DFT results

[r2SCAN shifted to the HSE06 gap + SOC] RbBiTeSe (R3m): calculated absorption onset relative to the band gap = 0.12 eV, energy at which direct absorption first reaches 10 per micrometre = 1.50 eV, direct optical absorption coefficient α at λ = 589 nm = 24 per μm, ideal solar cell efficiency η (thickness L = 0.5 μm, direct absorption) = 28.6 %
[HSE] cerium americium selenide (CeAmSe3) (Cmcm): calculated direct band gap = 0.66 eV
[r²SCAN] ScPd2In4 intermetallic (P4/mmm): real part of the dielectric function at 633 nm = -3.2, imaginary part of the relative permittivity at 633 nm = 17
[r2SCAN+rVV10] LaMgBi2 intermetallic (P4/nmm): ε2^inter(0.5 eV) = 28, ε2^inter(0.75 eV) = 29, ε2^inter(1 eV) = 21, ε2^inter(1.25 eV) = 13, ε2^inter(1.5 eV) = 12, ε2^inter(2 eV) = 12
[r²SCAN] TiCu2Au intermetallic (F-43m): CIE L* = 73, CIE a* = 4, b* coordinate in CIELAB colour space = -3, metric chroma C*ab = 5
[r²SCAN] calcium zinc germanide (Ca2Zn3Ge) (Pmc2_1): CIE L* = 80, CIE a* = -2, b* coordinate in CIELAB colour space = 0.00, metric chroma C*ab = 2
[r2SCAN+rVV10] Ba6Au2AsI3 (C2/m): shortest Ba–Au bond length = 3.18 angstrom, shortest Ba–As bond length = 3.20 angstrom, shortest Ba–I bond length = 3.64 angstrom
[r²SCAN] Sr2AgSn8 intermetallic (P4/mmm): shortest Ag–Sn bond length = 2.93 angstrom, distance between nearest tin atoms = 3.11 angstrom, shortest Sr–Sn bond length = 3.41 angstrom
[r²SCAN] K2Be(SO4)2·2H2O (P2_1/c): single-crystal elastic constant C11 = 48.2 GPa, single-crystal elastic constant C12 = 24.0 GPa, single-crystal elastic constant C13 = 12.3 GPa, single-crystal elastic constant C22 = 57.8 GPa, single-crystal elastic constant C23 = 13.7 GPa, single-crystal elastic constant C33 = 65.0 GPa
[r2SCAN shifted to the HSE06 gap] Rb3La3NpO8 (R-3m): refractive index perpendicular to the c axis at 589 nm = 1.87, c-axis refractive index at 589 nm = 1.75
[r2SCAN+rVV10] C5H14Cl2N2O3Pt (P-1): cohesive energy per atom with spin-orbit coupling (SOC) = 3.99 eV per atom
[r²SCAN] RhAgIn2 (P4/mmm): principal EFG component Vzz at the Rh site = 1.43 ×10²¹ V/m², ηQ(Rh) = 0.00, principal EFG component Vzz at the Ag site = 1.42 ×10²¹ V/m², ηQ(Ag) = 0.00, principal EFG component Vzz at the In site = 1.40 ×10²¹ V/m², ηQ(In) = 0.00